First-principles data

Formula & Symmetry & Case & Theory & Result \\
\hline
Ga₂GeSe & No. 122 & - & DFT (PBEsol) & harmonic average of the effective mass of holes over crystal directions 0.065 m₀; Hill-averaged shear modulus GH 32.14 GPa; aggregate Young's modulus Y (VRH) 81.24 GPa; elastic stiffness coefficient c11 85.36 GPa; elastic stiffness coefficient c12 44.91 GPa \\
TeSe2 & C2/m & +2% uniaxial strain along [001] & HSE06+D3(BJ) & computed direct band gap 0.652 eV; strain energy Es 1.809 meV per atom; longitudinal stress in uniaxial tension (+) or compression (−) 1.197 GPa \\